First-principles data

| Compound | Symmetry | System | Functional | Remark | Result |
|---|---|---|---|---|---|
| Re₂S₂TeSe | Imm2 | 1:1 superlattice | LDA | - | D(E) averaged from about 0.4 eV below to about 0.4 eV above E_F 0.140 states/eV per atom |
| Ba₂Ag₄Zn₂SiGe | Pmn2₁ | 2:2 superlattice | HSEsol | - | D(E) averaged from about 0.4 eV below to about 0.4 eV above E_F 0.286 states/eV per atom |
| WV₂Re₂Al | Imm2 | 1:1 superlattice | HSE06 | - | D(E) averaged from about 0.4 eV below to about 0.4 eV above E_F 0.425 states/eV per atom |
| SrEuCa₂Mg₂P₂As₂ | Cm | 1:1 superlattice | r2SCAN | - | D(E) averaged from about 0.4 eV below to about 0.4 eV above E_F 0.763 states/eV per atom; near-E_F spin polarization 98.06 %; largest local magnetic moment (spin contribution) 6.541 Bohr magnetons |
| Sc4Hf2TlIn | P4/mmm | 2 + 2 superlattice | PBEsol | - | D(E) averaged from about 0.4 eV below to about 0.4 eV above E_F 0.998 states/eV per atom |
| Zr6CdIn | Pm-3 | 1 + 1 superlattice | LDA | doubtful: the average over energy may be far from the value at the Fermi level itself, and can even change the other way | D(E) averaged from about 0.4 eV below to about 0.4 eV above E_F 0.985 states/eV per atom |
| WFePt₂ | P4/mmm | - | HISS | - | D(E) averaged from about 0.4 eV below to about 0.4 eV above E_F 0.289 states/eV per atom; near-E_F spin polarization -7.90 %; largest local magnetic moment (spin contribution) 3.420 Bohr magnetons |
| GdNiGe | P6₃/mmc | - | PBEsol | - | D(E) averaged from about 0.4 eV below to about 0.4 eV above E_F 0.800 states/eV per atom; near-E_F spin polarization -5.66 %; largest local magnetic moment (spin contribution) 6.790 Bohr magnetons |